| crystal | symmetry | method | result |
|---|---|---|---|
| PtRh3 | P4/mmm | PBEsol+SOC | electronic density of states near the Fermi level (within about 0.2 eV) 1.379 states/eV per atom; average electron speed at the Fermi level 3.772 10⁵ m/s |
| IrCu3Al2 | Cmmm | LDA | electronic density of states near the Fermi level (within about 0.2 eV) 0.432 states/eV per atom |